{"compound": "TiNb2Co", "space_group": "Imm2", "method": "r2SCAN meta-GGA", "density of states within about 0.2 eV of the Fermi level [states/eV per atom]": 0.967, "mean Fermi velocity [10⁵ m/s]": 2.862, "spin polarisation near the Fermi level [%]": 20.89, "largest spin moment on one atom [μB]": 1.522}
{"compound": "cubic aluminium phosphide", "method": "r²SCAN0", "calculated band gap [eV]": 3.16, "measured": "band gap 2.45 eV (zincblende, 298 K, indirect)"}